Calculated properties

Within r2SCAN + T-matrix and Boltzmann transport, V_Si in 4H-carborundum (P6₃mc) (4H polytype, quasicubic silicon site, +2 charge state, defect density 1 × 10²⁰ cm⁻³, without phonon-electron scattering, orientational average) (remark: this method missed its lab check on dopants that give free carriers; the defect's scattering is probably a little low; the change in the bonds probably reaches beyond the atoms calculated; rough, as its electronic state depends on the k-points; a lower structure may have been missed; this charge state may not be the stable one; sensitive to a small gap between the defect's levels) is found to have a lattice thermal conductivity suppression (1 − κL/κL,0) at 300 K of 66 % and an added lattice thermal resistivity Δ(1/κL) at 300 K of 4.6 m K/kW.
Within HSE06 (partly with r2SCAN force constants) + T-matrix and Boltzmann transport, Pd at the Al position in α-aluminium oxide (defect charge +1, conc. 1E20 cm-3, w/o free-carrier scattering, directional avg.) (remark: the same calculation in r2SCAN missed its lab check on dopants that give free carriers; the defect's scattering is probably a little low) is found to have a lattice thermal conductivity suppression (1 − κL/κL,0) at 300 K of 20 % and an added lattice thermal resistivity Δ(1/κL) at 300 K of 6.7 m K/kW.